Computed values

1. an O vacancy with added 2 Cl near the interface of amorphous HfO2 on amorphous In2O3, 0.6 Å into the amorphous In2O3 from interface 1: HSE06 hybrid DFT (remark: one site in one model; a lower structure may be missing; not checked against measurements) Eb relative to 2 free Cl atoms (positive if bound), at fixed charge q = +2 1.56 eV, total binding energy with respect to 2 isolated Cl atoms (positive = stable), Fermi level at the a-In2O3 valence band edge 1.56 eV, binding energy of 2 Cl relative to free atoms (positive = bound), with the Fermi level at midgap of amorphous In2O3 1.56 eV
2. complex of one oxygen vacancy and 2 chlorine atoms near the a-SiO2/a-InGaZnO4 interface, depth in a-InGaZnO4 = 0.8 Å, relative to interface 1: r2SCAN meta-GGA (remark: one site in one model; includes a wider rearrangement of the stack; not checked against measurements) Eb relative to 2 free Cl atoms (positive if bound), at fixed charge q = 0 6.27 eV
3. complex of one oxygen vacancy and 2 chlorine atoms near the a-Al2O3/a-InGaZnO4 interface, depth in a-Al2O3 = 0.6 Å, relative to interface 1: HSE06 hybrid DFT (remark: one site in one model; not checked against measurements) Eb relative to 2 free Cl atoms (positive if bound), at fixed charge q = 0 7.25 eV